First-principles data

At the DFT (PBE) level, Bi5 Sn1 [P6̄2m] (remark: doubtful) shows a mean density of states in a window of roughly ±0.2 eV centred on E_F of 0.614 states/eV per atom. According to PET-OMAD-S (machine-learned potential), C5 Ge3 Pb5 Sn3 [P3m1] (remark: doubtful: it includes the strain energy of another functional's geometry) has a formation enthalpy of 0.96 eV/atom.